{"formula": "LaNiCuGa", "sg": "R3m", "xc": "r2SCAN", "width of hyperbolic range [eV]": 0.00, "mean interband ε2 from 800 to 2500 nm": 34}
{"formula": "Al2Au4Ag5", "sg": "P2/m", "xc": "r2SCAN", "unscreened plasma energy of free electrons [eV]": 5.81, "least unscreened plasma energy over polarisations [eV]": 5.33, "plasmonic quality −ε1/ε2 at 633 nm": 0.88, "sunlight absorbed by an opaque piece [%]": 27, "daylight through a 10 nm film [%]": 26, "width of hyperbolic range [eV]": 0.00}